Calculated properties

GaHg2CuTe4 [Cm] was studied in GGA-PBEsol (remark: without LO-TO splitting), where its highest-frequency Γ mode without LO–TO splitting equals 196 1/cm.

SnPt2AlSr [I-4m2] was studied in GAM (remark: without LO-TO splitting), where its highest-frequency Γ mode without LO–TO splitting equals 234 1/cm.